Simulation summary

## HfSe3 [P21/m], Rh substituting for Hf, 1 in 8
MACE-MPA-0+D3(BJ) (machine-learned potential) results
substitution energy: 4.3 eV

## monoclinic CdZnSeTe [Pm], P at the Te position (next to 1 Cd and 3 Zn), 1 out of 8
r²SCAN results
substitution energy: 1.5 eV

## monoclinic PdNi7Ge4 [Pm], Cu at the Ni position (site 2 of 7), 1 out of 14
r2SCAN+rVV10 results
substitution energy: 0.6 eV

## CdI2-type SnSe2, Si at the Se position, 1 out of 18
rVV10 results
substitution energy: 1.4 eV

## tetragonal CdSiP2 [I-42d], N at the P position, 1 out of 16
HSE results
remark: doubtful: it includes the strain energy of another functional's geometry
substitution energy: 0.3 eV

## FeB-type TiSi, Pt at the Si position, 1 out of 16
r²SCAN results
substitution energy: 0.3 eV

## cubic IrO2 [Pa-3], Ge at the O position, 1 out of 32
DFT-LDA results
remark: doubtful: it includes the strain energy of another functional's geometry
substitution energy: 4.8 eV

## NaH3N2C2O3 [P21/m], P substituting for O (site 1 of 3), 1 in 12
r2SCAN+D4 results
substitution energy: 3.9 eV